Calculated properties

* Ti2PdZn (space group P4/mmm, No. 123), (001) in-plane biaxial strain of +2%, no out-of-plane cell relaxation: PBE DOS near EF (about ±0.2 eV) 1.168 states/eV per atom, Fermi-surface average of vF 2.455 10⁵ m/s, strain energy Es 8.438 meV per atom, average in-plane stress (tensile positive) 5.040 GPa
* LaPt2Si (space group R-3m, No. 166), +1% uniaxial deformation along [11-20]: PBE DOS near EF (about ±0.2 eV) 0.450 states/eV per atom, Fermi-surface average of vF 6.212 10⁵ m/s, strain energy Es 0.788 meV per atom, uniaxial stress (+ tensile, − compressive) 1.199 GPa
* L11 PtCu, under biaxial strain of +2% in the (0001) plane: PBE DOS near EF (about ±0.2 eV) 0.486 states/eV per atom, Fermi-surface average of vF 6.539 10⁵ m/s, average in-plane stress (tensile positive) 6.098 GPa
* AlB2-type LuB2 (space group P6/mmm), -1% biaxial strain in the (0001) plane: PBEsol DOS near EF (about ±0.2 eV) 0.295 states/eV per atom, Fermi-surface average of vF 6.883 10⁵ m/s, strain energy Es 3.410 meV per atom, average in-plane stress (tensile positive) -4.750 GPa
* VGe2Sb (space group R3m), +2.4% biaxial strain in the (0001) plane: PBEsol DOS near EF (about ±0.2 eV) 0.784 states/eV per atom, Fermi-surface average of vF 2.400 10⁵ m/s, strain energy Es 7.898 meV per atom, average in-plane stress (tensile positive) 2.715 GPa
* CoPt2NiSi4 (space group Pm), -3% biaxial strain in the (010) plane, other dimensions held: TPSS (remark: doubtful: the average over energy may be far from the value at the Fermi level itself, and can even change the other way) DOS near EF (about ±0.2 eV) 0.269 states/eV per atom
* KGdIr2S6 (space group P4/mmm): PBEsol+U DOS near EF (about ±0.2 eV) 0.788 states/eV per atom, spin polarization around the Fermi energy -0.80 %
* white tin (tin): PBEsol DOS near EF (about ±0.2 eV) 0.471 states/eV per atom, Fermi-surface average of vF 12.85 10⁵ m/s, energy relative to the P63/mmc phase -44.25 meV per atom
* Pt2TaSi (space group Pmc2_1, No. 26): PBE DOS near EF (about ±0.2 eV) 0.487 states/eV per atom
* Cd3In (space group Immm, No. 71): PW91 DOS near EF (about ±0.2 eV) 0.320 states/eV per atom, Fermi-surface average of vF 12.34 10⁵ m/s
* LaNi2SnSi (space group I4mm, No. 107), fixed LaNi2SnGe cell: PBE DOS near EF (about ±0.2 eV) 0.783 states/eV per atom
* GdCo3B2 (space group P6/mmm, No. 191): AM05 DOS near EF (about ±0.2 eV) 0.565 states/eV per atom, spin polarization around the Fermi energy -1.57 %, maximum spin magnetic moment on a single atom 6.901 μ_B
* MoReS2Te2 (space group P-6m2, No. 187): r2SCAN+rVV10 DOS near EF (about ±0.2 eV) 0.309 states/eV per atom
* TaNb2TiN4 (space group R3m, No. 160): revPBE DOS near EF (about ±0.2 eV) 0.458 states/eV per atom
* Hg2STe (space group P4/mmm, No. 123), fixed Eu2STe cell: PBEsol+U DOS near EF (about ±0.2 eV) 0.677 states/eV per atom, Fermi-surface average of vF 4.899 10⁵ m/s
* tetragonal CuMnAs (space group P4/nmm, No. 129), under biaxial strain of +3% in the (001) plane: LDA (remark: doubtful) DOS near EF (about ±0.2 eV) 0.314 states/eV per atom